Calculated properties

Calculations on a two-dimensional (2D) nanosheet of Bi4AsTe4Cl (C2/m, #12) (2 ML) with PBE+D3(BJ) yield an average nearest-neighbor distance of 3.022 Å, a separation of the outermost nuclei along the surface normal of 17.14 Å and a mean interlayer d-spacing of 9.863 Å. Calculations on a neutral aluminum-on-magnesium antisite defect in olivine-type Al2MgS4 (28 atoms per supercell, pure elements as reference) with MACE-MPA-0 (machine-learned potential) yield a defect formation enthalpy ΔHf of 1.44 eV. With r2SCAN+D3(BJ), we obtain for a two-dimensional (2D) nanosheet of ZrHf2S4Te2 (C2/m, #12) (1 monolayer) a cleaving energy of 0.29 J/m². With PBE, we obtain for the (0001) surface plane of β-Ge3N4 (film 4.6 angstroms in thickness) (remark: doubtful: it includes the strain energy of another functional's geometry) a specific surface energy of 2.01 J/m². With LDA, we obtain for the scandium gallium indium oxide ScGaIn2O6 (R3, #146) (remark: doubtful) a harmonic average of the effective mass of holes over crystal directions of 1.928 mₑ. With SevenNet-0 (machine-learned potential), we obtain for the neutral oxygen interstitial in potassium lithium telluride KLiTe (P4/nmm, #129) (biaxially strained by -1% in the (001) plane, supercell of 24 atoms, pure-element chemical potentials) a defect formation enthalpy ΔHf of -1.14 eV. With revPBE, we obtain for the (111) surface plane of damiaoite (In2Pt) (film 18.7 angstroms in thickness) a workfunction of 3.89 eV. Calculations on the (001) surface plane of La2SO6 (C2/c, #15) (film 4.0 angstroms in thickness) with LDA yield an IP of 5.63 eV.